DFT results

We ran r2SCAN meta-GGA on the (100) facet of tetragonal MgNi2Pd5 [#123] and found that its surface energy γ is 1.70 J m⁻².
When the (130) facet of orthorhombic Ca5P3 [#63] is calculated with r2SCAN+rVV10, the vacuum work function is 2.52 eV.
When monoclinic Ba2NiPdO5 [#12] is calculated with r2SCAN+U, the highest magnetic moment on any atom is 0.86 Bohr magnetons, the saturation magnetisation μ_0M_s is 0.00 T and the ferromagnetic stabilization energy relative to the lowest competing magnetic order is -8 meV per magnetic atom.
We ran r2SCAN+rVV10 on orthorhombic Sc2Te2S [#43] and found that its mean atomic volume is 26.7 Å3/atom.